{"formula": "reaction Ti(N(CH3)2)2Cl2(g) + 5/2 [AlI3]2(g) + 13/2 H2(g) → Al3Ti(s) + 2 AlCl(g) + 2 CH3NCH2(g) + 15 HI(g)", "xc": "rev-vdW-DF2", "remark": "this method missed its lab check, putting depositions too far uphill", "ΔE_rxn (electronic) [eV]": 21.44, "thermodynamic driving force as ΔG of reaction at 200 °C, each gas at 1 bar [eV]": 14.16, "thermodynamic driving force as ΔG of reaction at 300 °C, each gas at 1 bar [eV]": 12.84, "thermodynamic driving force as ΔG of reaction at 400 °C, each gas at 1 bar [eV]": 11.54}
{"formula": "diamond cubic Si", "sg": "Fd-3m", "case": "Zn on Si's site next to interstitial O, in its lowest form at each charge", "xc": "DD-r2SCAN", "lowest principal value of the force dipole tensor at defect charge q = 0 (positive when it dilates the crystal) [eV]": -11.1, "middle principal value of the elastic dipole tensor Pij at q = 0 (positive = expands the crystal) [eV]": 10.7, "P1 in the 0 charge state (elastic dipole principal values ordered P1 ≥ P2 ≥ P3, positive for dilatation of the crystal) [eV]": 12.0}
{"formula": "CH2OH* → CH2* + OH* on Rh(211)", "xc": "r2SCAN+rVV10//rev-vdW-DF2", "remark": "not checked against measurements; the slab's lower magnetic state isn't used", "ΔEr (each adsorbed species calculated separately) [eV]": -0.71}
{"formula": "proton-coupled electron transfer [Ru(OH)3(H2O)3]⁺ + e⁻ + H⁺ → [Ru(OH)2(H2O)4]⁺ in water", "xc": "PBE0-D3(BJ)/SMD//B3LYP-D4 with no outer waters", "remark": "the same calculation in ωB97M-V/SMD missed its lab check; the method's mean absolute error on like measurements is 0.38 V", "standard electrode potential vs SHE [V]": 0.83}
{"formula": "α-silicon nitride", "sg": "P31c, no. 159", "case": "Nb-for-Si substitution (Nb_Si), Wyckoff 6c, CN = 4 (N), d_avg = 1.74 Å", "xc": "r²SCAN", "Bader charge on Nb for defect charge state q = +1 [e]": 2.49, "Bader charge on Nb for defect charge state q = 0 [e]": 2.19, "Bader charge on Nb for defect charge state q = -1 [e]": 1.84, "Bader charge on Nb for defect charge state q = -3 [e]": 1.49}
{"formula": "rocksalt-structured Al0.67Sc0.33N with substitutional Ga at a cation fraction of 16.7%", "case": "no applied stress, one SQS realization with cell contents Al24Sc16Ga8N48", "xc": "r2SCAN+rVV10", "effective number of nearest neighbors of N": 5.8, "mean bond distance of N to its bonded neighbours [Å]": 2.108}
{"formula": "HfO2:(Ca,Mo) in the polar Pca2₁ phase, on 6.25% and 6.25% of cation sites respectively", "case": "mechanically free, single SQS configuration Hf28Ca2Mo2O64, uniform polarization flip, spacer layers turn polar and polar layers turn into spacers", "xc": "r2SCAN+rVV10", "remark": "not checked against measurements", "energy of the polarization-reversed state with respect to the starting state, for a fixed dopant arrangement [meV per formula unit]": -3.9, "½ΔP on switching, c-axis component [μC/cm2]": 53.8}
{"formula": "IGZO", "sg": "P2/m, no. 10", "case": "Li–vacancy defect pair (Li_Zn–V_In), chemically ordered cations, lowest-energy relaxed structure in each charge state", "xc": "DD-r2SCAN", "remark": "the pair may not be bound; the supercell may bias an open shell's anisotropy; not checked against measurements", "linear strain dependence of the formation energy under in-plane biaxial tension on (001), defect charge -3, Fermi level pinned at the valence band edge [meV/%]": -77, "strain coefficient of the formation energy for uniaxial stress along [100], tension positive, charge state q = -3, EF = VBM [meV/%]": -2}
{"formula": "non-crystalline HfO2 with 6.7 surface OH groups per square nanometer", "case": "pentanenitrile adsorbed, supercell area of 1.19 nm²", "xc": "transition-state theory on HSE06-D3(BJ)//r2SCAN+rVV10", "remark": "not checked against measurements; one patch of a glass that a learned potential made", "Arrhenius activation energy of molecular desorption at 250 °C [eV]": 1.12, "log10(k_des/s⁻¹) for molecular desorption at 150 °C": 4.4, "log10(k_des/s⁻¹) for molecular desorption at 250 °C": 7.0, "log10(k_des/s⁻¹) for molecular desorption at 350 °C": 8.7, "log10(k_des/s⁻¹) for molecular desorption at 450 °C": 9.9}
{"formula": "single O2 molecule in an interstitial position in amorphous 5:1 Ga-Zn oxide", "case": "charge 0, as a triplet O2 molecule, with O bonded to Zn at 2.46 Å, and O bonded to no metal", "xc": "r²SCAN", "remark": "a learned potential made the glass", "interatomic distance in the O–O bond [Å]": 1.207, "wavenumber of the highest harmonic normal mode of the defect in a frozen host [cm^-1]": 1556, "average Bader charge of those O atoms [e]": -0.06}
{"formula": "YRe4Si2 (yttrium rhenium silicide)", "sg": "P4_2/mnm, no. 136", "case": "structure optimized with r2SCAN", "xc": "PBEsol + Boltzmann transport with a constant mean free path", "remark": "not checked against measurements", "relative resistivity change in a transverse magnetic field (orbital effect, averaged over three axes, B times mean free path of 100 T nm) [%]": 1.3, "relative resistivity change in a transverse magnetic field (orbital effect, averaged over three axes, B times mean free path of 1000 T nm) [%]": 41, "longitudinal Lorentz-force magnetoresistance Δρ/ρ0 (three-axis mean, B × mean free path = 100 T nm) [%]": 0.67, "longitudinal Lorentz-force magnetoresistance Δρ/ρ0 (three-axis mean, B × mean free path = 1000 T nm) [%]": 18}
{"formula": "α-cristobalite SiO2(101) surface with a coverage of 4.9 F/nm²", "case": "etch step (*O)SiF3 + HCl(g) → *OH + SiClF3(g) (HCl breaking the last Si-O back bond; once the site has reacted with 2 HF), in-plane cell area of 1.63 nm²", "xc": "RPBE//r2SCAN+rVV10", "remark": "r2SCAN+rVV10 missed its lab check on barriers", "barrier height ΔE‡ above the adsorbed pre-reaction complex [eV]": 1.71, "transition-state energy relative to the separated reactants [eV]": 1.79, "Ea,rev (from adsorbed products) [eV]": 1.56, "overall reaction barrier, taken as the greatest climb from any state to a later one on the energy profile including desorption [eV]": 1.79}